DFT results

At the PBEsol level, orthorhombic ordered Mg0.5Cd0.5Se (Amm2, orthorhombic) ((100)-plane biaxial strain: -0.5%) shows a median optical transition energy of 5.269 eV, a strain energy E_s of 0.236 meV/atom and an average in-plane stress (tensile positive) of -0.170 GPa.
At the r2SCAN level, CuAlSe2 (P63/mmc) shows a median optical transition energy of 5.557 eV.
According to r2SCAN, tetragonal Mg3BN3 (P4/mmm, tetragonal) ((001)-plane biaxial strain: +2%) has a median optical transition energy of 7.536 eV, a strain energy E_s of 7.092 meV/atom and an average in-plane stress (tensile positive) of 5.352 GPa.
According to r2SCAN, RbBrI6 (C2/m) (on the lattice of CsBrI6) (remark: doubtful) has a median optical transition energy of 3.086 eV.
According to HSE06+BSE, orthorhombic PbS (Cmcm, orthorhombic) (P = 2 GPa) has a median optical transition energy of 3.199 eV.
At the r2SCAN level, B8 BaO (under biaxial strain of -2.4% in the (11-20) plane, other dimensions fixed) shows a median optical transition energy of 8.308 eV, a strain energy E_s of 14.95 meV/atom and an average in-plane stress (tensile positive) of -4.740 GPa.
At the SG4 level, rhombohedral RaPtCl6 (R-3m, rhombohedral) shows a median optical transition energy of 5.978 eV.
At the rev-vdW-DF2 level, orthorhombic PbCO3 (Pmmn, orthorhombic) shows a median optical transition energy of 6.765 eV.